Computed values

P4/mbm Mo3B2(201) on Pm-3m SrZrO3(110)
functional: r2SCAN+rVV10
remark: this method failed a lab check: work of separation
work per unit area to separate the interface into two free surfaces: 2.17 J/m2